HSE06 gives oxygen vacancy near the Al2O3/GaN(0001) interface (2.7 Å into the amorphous Al2O3 from interface 1, the Ga face, (0001), of GaN against Al2O3, at a site bonded to 3 Al) (remark: one site in one model; a metastable level; a nearby site is lower; a lower state of another sort isn't counted; the carrier is trapped on other atoms nearby; not converged with the cell's size; this method missed its lab check) a Fermi level position above the GaN VBM where the stable charge state changes between +1 and 0 of 2.88 eV, a trap level (+1/0) below EC of GaN of 0.33 eV, a defect level (+1/0) above EV of a-Al2O3 of 3.58 eV and an E_CBM(a-Al2O3) − ε(+1/0) of 1.85 eV.